Simulation summary

Within r2SCAN+rVV10, a C atom (in a molecule with no bond to the surface; bonded to 3 H and Hf) of intact adsorbed Hf(MeCp)2Me(OMe) on β-Si3N4(0001) with 6.0 NH2 and 6.0 NH per nm² (coverage 0.67 per nm²) is found to have a C-H bond distance of 1.09 Å, a C-Hf bond distance of 2.25 Å and a z coordinate relative to the highest non-hydrogen atom of the slab without adsorbate of 6.2 Å.
A C atom (bonded to H, N and C; one of 2 alike) of intact adsorbed pyridine on fluorine-passivated Si(111) surface with one F per outermost Si atom (at a coverage of 0.87/nm²) was studied in r2SCAN+rVV10 (remark: an idealized termination), where its C-H bond distance equals 1.08 Å, its C-N bond distance equals 1.34 Å, its C–C bond length equals 1.38 Å and its z coordinate relative to the highest non-hydrogen atom of the slab without adsorbate equals 1.1 Å.
Within r2SCAN+rVV10, a C atom (bonded to 3 H and In; one of 3 alike) of intact adsorbed InMe3 on clean CoSi2(111) with the surface stacking sequence Si/Co/Si (at a coverage of 0.91/nm²) (remark: at best metastable, as a reacted form is lower) is found to have a C-H bond distance of 1.09 Å, a C-In bond distance of 2.21 Å and a z coordinate relative to the highest non-hydrogen atom of the slab without adsorbate of 3.0 Å.
A C atom (bonded to 2 H, C and S; one of 2 alike) of intact adsorbed Et2S on bare Cu(111) slab (at a coverage of 1.14/nm²) was studied in r2SCAN+rVV10, where its C-H bond distance equals 1.09 Å, its C–C bond length equals 1.51 Å, its C-S bond distance equals 1.83 Å and its z coordinate relative to the highest non-hydrogen atom of the slab without adsorbate equals 3.1 Å.
A C atom (bonded to 3 H and C; C-C 1.48 Å) of intact adsorbed acetylacetone (enol) on fluorine-terminated anatase TiO2(101) with 5.2 terminal and 5.2 bridging F atoms per square nanometre (at a coverage of 0.86/nm²) was studied in r2SCAN+rVV10 (remark: a bond of the surface opens), where its C-H bond distance equals 1.09 Å and its z coordinate relative to the highest non-hydrogen atom of the slab without adsorbate equals 2.0 Å.
A C atom (in C5H7O2; bonded to 3 H and C; one of 2 alike) of reacted acetylacetone (enol) (split into C5H7O2 (on Hf) and H (on O)) on bare a-HfO2 (at a coverage of 0.84/nm²) was studied in r2SCAN+rVV10 (remark: one small patch, and a learned potential made the glass; other products may be lower), where its C-H bond distance equals 1.09 Å, its C–C bond length equals 1.50 Å and its z coordinate relative to the highest non-hydrogen atom of the slab without adsorbate equals 2.1 Å.
A C atom (bonded to 3 H and C; one of 4 alike) of intact adsorbed Si(OEt)4 on bare Al(111) slab (at a coverage of 0.91/nm²) was studied in r2SCAN+rVV10, where its C-H bond distance equals 1.09 Å, its C–C bond length equals 1.51 Å and its z coordinate relative to the highest non-hydrogen atom of the slab without adsorbate equals 5.0 Å.
A C atom (in C6H5CoO; bonded to H, 2 C and Co; one of 5 alike) of the adsorbed product of the step CoCp(CO)2 → Co(C5H5)(CO)* + CO* on clean TiN(100) (at a coverage of 0.86/nm²) was studied in r2SCAN+rVV10 (remark: the product may have lower forms), where its C-H bond distance equals 1.08 Å, its C–C bond length equals 1.42 Å, its C-Co bond distance equals 2.12 Å and its z coordinate relative to the highest non-hydrogen atom of the slab without adsorbate equals 3.5 Å.
Within r2SCAN+rVV10, a C atom (bonded to 2 H, O and C) of intact adsorbed EtOH on hydroxylated α-Al2O3(0001), with 5.1 terminal OH and 5.1 bridging OH per nm² (coverage 0.73 per nm²) (remark: a bond of the surface opens) is found to have a C-H bond distance of 1.09 Å, a C-O bond distance of 1.45 Å, a C–C bond length of 1.51 Å and a z coordinate relative to the highest non-hydrogen atom of the slab without adsorbate of 1.2 Å.
A C atom (bonded to H and 2 C, and to Ru of the surface; C-C 1.44 to 1.45 Å, C-surface Ru 2.42 Å) of intact adsorbed Mo(C6H6)2 on bare Ru(0001) slab (at a coverage of 0.99/nm²) was studied in r2SCAN+rVV10 (remark: partly dissociated, with a bond stretched by over 18%; at best metastable, as a reacted form is lower), where its C-H bond distance equals 1.10 Å and its z coordinate relative to the highest non-hydrogen atom of the slab without adsorbate equals 2.0 Å.
A C atom (in C3H9Si; bonded to 3 H and Si; one of 3 alike) of reacted SiHMe3 (split into C3H10OSi (with OH from the slab, with no bond to the surface) and H (on Si)) on Si0.5Ge0.5(100), with OH on each dimer's Si and H on its Ge, on alternate sides of the row (coverage 0.82 per nm²) was studied in r2SCAN+rVV10 (remark: one random arrangement of the alloy; other products may be lower), where its C-H bond distance equals 1.09 Å, its C-Si bond distance equals 1.87 Å and its z coordinate relative to the highest non-hydrogen atom of the slab without adsorbate equals 2.7 Å.
A C atom (bonded to H, 2 C and Hf; one of 5 alike) of intact adsorbed HfCp(NMe2)3 on clean GaAs(110) (at a coverage of 0.74/nm²) was studied in r2SCAN+rVV10, where its C-H bond distance equals 1.08 Å, its C–C bond length equals 1.42 Å, its C-Hf bond distance equals 2.50 Å and its z coordinate relative to the highest non-hydrogen atom of the slab without adsorbate equals 3.2 Å.
A C atom (in C9H21O3Ti; bonded to H, O and 2 C; one of 3 alike) of the adsorbed product of the step O-H* + Ti(OiPr)4 → O-Ti(OiPr)3* + iPrOH on Ge(100)-(2×1), with one OH and one H on each dimer, and every OH on the same side of the row (coverage 0.78 per nm²) was studied in r2SCAN+rVV10 (remark: the product may have lower forms), where its C-H bond distance equals 1.10 Å, its C-O bond distance equals 1.43 Å, its C–C bond length equals 1.52 Å and its z coordinate relative to the highest non-hydrogen atom of the slab without adsorbate equals 3.2 Å.
A C atom (in C7H11NZr; bonded to H, 2 C and Zr; one of 5 alike) of the adsorbed product of the step O-H* + O-Zr(C5H5)(NMe2)2* → (O)2Zr(C5H5)(NMe2)* + HNMe2 (earlier: ZrCp(NMe2)3 binds at O-H and loses NMe2 as HNMe2) on hydroxyl-terminated hexagonal La2O3(0001) with a surface OH density of 10.0 nm⁻² (at a coverage of 0.83/nm²) was studied in r2SCAN+rVV10 (remark: one of several forms of this termination; the surface is metastable, as it has a lower form; the product may have lower forms), where its C-H bond distance equals 1.08 Å, its C–C bond length equals 1.41 Å, its C-Zr bond distance equals 2.65 Å and its z coordinate relative to the highest non-hydrogen atom of the slab without adsorbate equals 3.5 Å.
Within r2SCAN+rVV10, a C atom (in C2H5Zn; bonded to 2 H, C and Zn) of reacted ZnEt2 (split into C2H5Zn (on F) and C2H5 (on Al)) on F-covered AlN(0001) (3 F per 4 topmost Al) (at a coverage of 1.00/nm²) (remark: the slab has an unscreened polarization field; other products may be lower) is found to have a C-H bond distance of 1.09 Å, a C–C bond length of 1.53 Å, a C-Zn bond distance of 1.92 Å and a z coordinate relative to the highest non-hydrogen atom of the slab without adsorbate of 3.1 Å.
A C atom (bonded to 2 H, C and S) of intact adsorbed EtSH on clean In0.5Ga0.5As(110) (at a coverage of 0.69/nm²) was studied in r2SCAN+rVV10 (remark: the alloy is an ordered stand-in), where its C-H bond distance equals 1.09 Å, its C–C bond length equals 1.51 Å, its C-S bond distance equals 1.83 Å and its z coordinate relative to the highest non-hydrogen atom of the slab without adsorbate equals 2.2 Å.